r2SCAN+D3(BJ) predicts that InGa4AlP6 (space group R3, #146) ((0001)-plane biaxial strain: -1%) has a static dielectric constant of 10.9.

PBEsol gives rutile RuO2 ((001)-plane biaxial strain: -2.4%) a density of states N(E) averaged over approximately EF ± 0.2 eV of 0.517 states/eV per atom, a strain energy Es of 16.80 meV/atom and a ⟨σ∥⟩ (tension positive) of -11.28 GPa.

EAM (force field) gives Fe3Co4Ni5 (space group Pmm2) (+3.6% shear strain between [001] and [010]) a strain energy Es of 4.848 meV/atom and a shear stress component of 3.886 GPa.

r2SCAN+D3(BJ) gives NbW3S8 (space group Pmm2, #25) ((010)-plane biaxial strain: +1.2%) a length of lattice vector a of 3.249 Å, a cell length b of 12.20 Å, a lattice constant c of 5.634 Å, a D_calc of 6.697 g/cm3, a ⟨dNN⟩ of 2.419 Å and a min. S–1NN distance of 2.405 Å.

PBE predicts that ScLuO3 (space group P-3m1, #164) has a reciprocal of the direction-averaged inverse hole effective mass of 0.879 m0.

PBE predicts that In2AlNSb2 (space group C2/m) has an atomic volume of 25.2 Å^3/atom.

PBEsol predicts that Sb2MnFeO6 (space group R3, #146) has a density of states N(E) averaged over approximately EF ± 0.2 eV of 0.344 states/eV per atom, a spin polarization ratio near the Fermi energy of -100 % and a max. atomic spin moment ms of 3.623 μB.

PBE gives Sb2GaP2As (space group P3m1, #156) (using the In2GaP2As cell parameters) a density of states N(E) averaged over approximately EF ± 0.2 eV of 0.472 states/eV per atom.

PET-MAD-S 1.6+D3(BJ) (machine-learned potential) gives ZnTe (space group P63mc) (-2% biaxial strain in the (0001) plane) a strain energy Es of 7.704 meV/atom and a ⟨σ∥⟩ (tension positive) of -2.235 GPa.

HSE06 gives ZrSi3O8 (space group C2/m, #12) a calculated E_gap of 4.86 eV.

mBJ gives HgZn2O3 (space group Cm, #8) a calculated E_gap of 0.94 eV.

MACE-MPA-0 (machine-learned potential) predicts that Ru2N (space group R-3m, #166) (+5.4% shear, axes [0001] and [1-100]) has a strain energy Es of 4.960 meV/atom and a shear stress component of 2.685 GPa.

PET-OMat-S (machine-learned potential) gives Ba2NbTiO6 (space group P4/mmm, #123) (+5.4% shear, axes [100] and [001]) a strain energy Es of 11.99 meV/atom and a shear stress component of 5.187 GPa.

PBE gives Sr2HfNbO6 (space group I4/m) an atomic volume of 13.6 Å^3/atom.

rSCAN predicts that a sheet of NbMoS4 has an E_f of -1.10 eV atom⁻¹.

BLYP predicts that In2AsSb (space group P-4m2, #115) (at 4.5 gigapascals) has an atomic volume of 31.7 Å^3/atom.

rev-vdW-DF2 gives α-HgI2 a length of lattice vector a of 4.432 Å, a lattice constant c of 12.44 Å, a D_calc of 6.178 g/cm3 and a ⟨dNN⟩ of 2.845 Å. Experimentally, it has a = 4.361 Å (red, tetragonal (C13)) and a density of 6.4 g/cm³ (300 K).

PBEsol gives a 2D sheet of TaTe2 a density of states N(E) averaged over approximately EF ± 0.2 eV of 0.733 states/eV per atom.

vdW-DF2 gives HfZr2TiSi4 (space group Pm) (+1% biaxial strain in the (001) plane) an atomic volume of 18.1 Å^3/atom.

PBE+SOC predicts that Ti2NbTa2Si5 (space group R3m, #160) has a density of states N(E) averaged over approximately EF ± 0.2 eV of 0.590 states/eV per atom.

SevenNet-0 (machine-learned potential) predicts that GeSe2 (space group Fdd2, #43) ((001)-plane biaxial strain: +2.25%) (remark: doubtful: it relaxed to a cell whose proportions differ from the given one's by over 8%) has a strain energy Es of 1.611 meV/atom and a ⟨σ∥⟩ (tension positive) of 0.316 GPa.

LDA predicts that Fe2AsBr (space group P-6m2, #187) (magnetic ordering: ferromagnetic) has a calculated E_gap of 0.00 eV.

AM05 predicts that NaLi2CuO2 (space group I4mm, #107) has an E_f of -1.34 eV atom⁻¹.

PBEsol predicts that Fe3NiB4 (space group Pm, #6) has a mean Ni-site bond distance (CN = 7) of 2.123 Å.